Simulation summary

- Ba8LaCo [P-3m1]: DFT (r2SCAN) mass per unit volume 3.81 g/cc, cohesive energy per atom 2.47 eV per atom, N(E$_{F}$) 0.81 per eV per atom
- LaRh$_{2}$Si$_{2}$ [I4/mmm]: DFT (r2SCAN) mass per unit volume 7.55 g/cc, decomposition energy ΔE$_{d}$ (compound minus competing phases) -61 meV per atom, cohesive energy per atom 5.96 eV per atom, N(E$_{F}$) 0.50 per eV per atom
- ordered Rb$_{0.5}$Na$_{0.5}$BaCl$_{3}$ [Fm-3m]: DFT-PBEsol mass per unit volume 3.23 g/cc
- rutile-type CoF$_{2}$: r²SCAN+U mass per unit volume 4.58 g/cc, decomposition energy ΔE$_{d}$ (compound minus competing phases) -367 meV per atom; vs experiment: density = 4.46 g/cm³ (tetragonal)
- Heusler Fe$_{2}$VGa: DFT (r2SCAN) mass per unit volume 7.93 g/cc, decomposition energy ΔE$_{d}$ (compound minus competing phases) 16 meV per atom, cohesive energy per atom 4.37 eV per atom, N(E$_{F}$) 0.35 per eV per atom
- MnPbI4 [P2/m]: r²SCAN+rVV10 mass per unit volume 5.61 g/cc, decomposition energy ΔE$_{d}$ (compound minus competing phases) 21 meV per atom, cohesive energy per atom 2.81 eV per atom
- TmIr3B [Pm-3m]: DFT-PBE mass per unit volume 16.96 g/cc, decomposition energy ΔE$_{d}$ (compound minus competing phases) -5 meV per atom, N(E$_{F}$) 0.49 per eV per atom
- RbFeSe2 [C2/c]: DFT (r2SCAN) mass per unit volume 4.10 g/cc, decomposition energy ΔE$_{d}$ (compound minus competing phases) -56 meV per atom, cohesive energy per atom 3.57 eV per atom
- LiSr$_{2}$BrO$_{6}$ [Fm-3m]: DFT (r2SCAN) mass per unit volume 5.14 g/cc, cohesive energy per atom 3.96 eV per atom
- BaCoS$_{2}$ [Cmcm]: r²SCAN+rVV10 mass per unit volume 4.63 g/cc, decomposition energy ΔE$_{d}$ (compound minus competing phases) -1 meV per atom, cohesive energy per atom 4.82 eV per atom
- Mn19O20 [I222]: r²SCAN+U mass per unit volume 4.33 g/cc, decomposition energy ΔE$_{d}$ (compound minus competing phases) 73 meV per atom
- PbBr$_{2}$ [P-3m1]: r²SCAN+rVV10 mass per unit volume 5.78 g/cc, cohesive energy per atom 3.04 eV per atom; vs experiment: PbBr2 (Pnma): density = 6.66 g/cm³, cohesive energy = 2.4 eV per atom
- Er$_{2}$RhPd [P4/mmm]: DFT (r2SCAN) mass per unit volume 11.40 g/cc, decomposition energy ΔE$_{d}$ (compound minus competing phases) 21 meV per atom, N(E$_{F}$) 0.47 per eV per atom
- ScMgPd [P-62m]: DFT (r2SCAN) mass per unit volume 5.07 g/cc, decomposition energy ΔE$_{d}$ (compound minus competing phases) 10 meV per atom, cohesive energy per atom 3.89 eV per atom, N(E$_{F}$) 0.84 per eV per atom
- Li2FeSi [F-43m]: DFT (r2SCAN) mass per unit volume 3.23 g/cc, decomposition energy ΔE$_{d}$ (compound minus competing phases) 146 meV per atom, cohesive energy per atom 3.23 eV per atom, N(E$_{F}$) 0.40 per eV per atom
- LuCo4Cd [F-43m]: DFT (r2SCAN) mass per unit volume 10.20 g/cc, decomposition energy ΔE$_{d}$ (compound minus competing phases) 57 meV per atom, cohesive energy per atom 4.14 eV per atom, N(E$_{F}$) 0.97 per eV per atom
- CsI [Amm2]: DFT-PBE mass per unit volume 0.91 g/cc, decomposition energy ΔE$_{d}$ (compound minus competing phases) 152 meV per atom, cohesive energy per atom 2.43 eV per atom; vs experiment: CsI (Pm-3m): density = 4.51 g/cm³ (298 K, unactivated), cohesive energy = 126.5 kcal/mol
- K$_{3}$CoFeO$_{5}$ [P1]: r²SCAN+U mass per unit volume 2.92 g/cc
- PdPb$_{9}$ [I4/m]: DFT (r2SCAN) mass per unit volume 10.86 g/cc, cohesive energy per atom 3.01 eV per atom, N(E$_{F}$) 0.499 per eV per atom
- AgRuF$_{8}$ [P2/m]: DFT-PBE mass per unit volume 3.67 g/cc, cohesive energy per atom 3.20 eV per atom
- RbAlF$_{4}$ [P-4]: DFT-PBE mass per unit volume 2.69 g/cc, decomposition energy ΔE$_{d}$ (compound minus competing phases) 22 meV per atom, cohesive energy per atom 4.79 eV per atom
- Mn$_{4}$NiIr$_{3}$ [P4/mmm]: DFT (r2SCAN) mass per unit volume 13.40 g/cc, decomposition energy ΔE$_{d}$ (compound minus competing phases) 19 meV per atom, cohesive energy per atom 5.27 eV per atom, N(E$_{F}$) 0.69 per eV per atom
- V$_{2}$BO$_{4}$ [Fd-3m]: r²SCAN+U mass per unit volume 4.97 g/cc, N(E$_{F}$) 0.05 per eV per atom
- HgNiF$_{6}$ [R-3]: DFT (r2SCAN) mass per unit volume 6.82 g/cc, decomposition energy ΔE$_{d}$ (compound minus competing phases) 38 meV per atom, cohesive energy per atom 2.96 eV per atom
- MnAs$_{2}$O$_{6}$ [P-31m]: r²SCAN+U mass per unit volume 5.29 g/cc
- ThTeSe [R-3m]: r²SCAN+rVV10 mass per unit volume 7.02 g/cc, decomposition energy ΔE$_{d}$ (compound minus competing phases) 152 meV per atom, cohesive energy per atom 5.52 eV per atom
- Ca$_{2}$Pt$_{2}$Ge [C2/c]: DFT-PBE mass per unit volume 8.38 g/cc, decomposition energy ΔE$_{d}$ (compound minus competing phases) -41 meV per atom, cohesive energy per atom 4.67 eV per atom, N(E$_{F}$) 0.50 per eV per atom
- Ta$_{2}$C [Pnnm]: DFT-PBE mass per unit volume 14.87 g/cc, cohesive energy per atom 8.62 eV per atom, N(E$_{F}$) 0.27 per eV per atom; vs experiment: Ta2C (P-3m1): density = 15.04 g/cm³ (X-ray); Ta2C (hexagonal): cohesive energy = 8.58 eV per atom (atomization energy from thermochemical data at 298 K)
- Nb$_{2}$RuB$_{2}$ [P4/mnc]: DFT-PBE mass per unit volume 8.58 g/cc, decomposition energy ΔE$_{d}$ (compound minus competing phases) 32 meV per atom, cohesive energy per atom 7.29 eV per atom, N(E$_{F}$) 0.60 per eV per atom
- Mn$_{2}$Fe$_{2}$Se$_{5}$ [I-4]: DFT (r2SCAN) mass per unit volume 3.72 g/cc, cohesive energy per atom 3.75 eV per atom
- Co$_{7}$Ni [R-3m]: DFT (r2SCAN) mass per unit volume 9.16 g/cc, decomposition energy ΔE$_{d}$ (compound minus competing phases) 15 meV per atom, cohesive energy per atom 4.71 eV per atom, N(E$_{F}$) 0.73 per eV per atom
- CrTiV$_{2}$O$_{6}$ [R3]: r²SCAN+rVV10 mass per unit volume 4.98 g/cc, decomposition energy ΔE$_{d}$ (compound minus competing phases) -6 meV per atom, cohesive energy per atom 6.38 eV per atom